With r2SCAN+rVV10, we obtain for an O atom (in C2F3O2; bonded to C; accepting an H bond from O) of the adsorbed product of the step OH* + CF3COOH → O2CCF3* + H2O on α-cristobalite SiO2(101) with 4.9 single silanols per nm² (coverage 0.61 per nm²) (remark: the product may have lower forms) a d(O–C) of 1.20 angstrom, a length of the hydrogen bond accepted from oxygen, measured between H and the acceptor of 2.14 angstrom and a vertical distance above the highest heavy atom of the adsorbate-free surface of 1.1 angstrom.